Simulation summary

cubic BiCd15Se16 (space group #229); B3LYP; net magnetization: 0.00 μB per atom
hexagonal GeKP (space group #186); HSE06; computed E_g: 1.38 eV
hexagonal CaCu3Pd2 (space group #191), (11-21) face; r2SCAN (remark: on (11−21), C next to Ca, Cu and Pd, O to Ca and Cu); DFT-r2SCAN energy of side-by-side CO2 dissociation products: -1.28 eV
Mg2HgCdS4 (space group I-4); r²SCAN+rVV10; shear elastic modulus: 17 GPa; E: 48 GPa
orthorhombic N2OTi2 (space group #36); HSE06; computed direct gap E_g^dir: 3.34 eV
monoclinic Mn3Pd7 (space group #12), (10-1) face; r2SCAN; workfunction: 4.42 eV
hexagonal BiNb3Te3 (space group #176); r²SCAN+rVV10; formation energy: -0.39 eV per atom
monoclinic Na2Ni3O5 (space group #12); r²SCAN+U; shear elastic modulus: 86 GPa; E: 215 GPa
Mn3Fe2 (space group R-3m); r2SCAN; formation energy: 0.16 eV per atom
tetragonal Cu2GeMgTe4 (space group #121); r²SCAN+rVV10; mass per unit volume: 5.43 g cm⁻³; energy relative to competing phases: 31 meV per atom; energy of cohesion: 3.31 eV per atom
orthorhombic B4Mn3MoW2 (space group #38), double counting: fixed, kelvin: 600; r²SCAN+DMFT at 600 K with a fixed double counting; minimum of the magnetic-ion character at the VBM and at the CBM (DMFT, 0 if gapless or if the gap is set by a wide band): 0.00 %
HfNi6Si4 (space group R-3m); r2SCAN (remark: the magnetic order is undecided); net magnetization: 0.11 μB per atom
pyrochlore-type O7Sc2Si2, argon in an interstitial position; the study of a defect (r²SCAN, against HSE06's band edges); defect formation enthalpy at mid-gap E_F under the growth conditions most favourable to the defect: 10.83 eV; ΔE_f of the interstitial (E_F at mid-gap, μ of the pure element): 10.83 eV
Y2NiBi4 (space group P-4m2); r²SCAN+rVV10; average energy of a set of vacancies: 0.90 eV
MoP (space group P-6m2), (20-21) surface; r²SCAN+rVV10; surface energy per unit area: 2.57 J/m2
orthorhombic Bi2Cs3In2 (space group #71); r²SCAN+rVV10; mass per unit volume: 5.33 g cm⁻³; energy relative to competing phases: 45 meV per atom; energy of cohesion: 2.26 eV per atom; DOS at E_F: 0.34 per eV per atom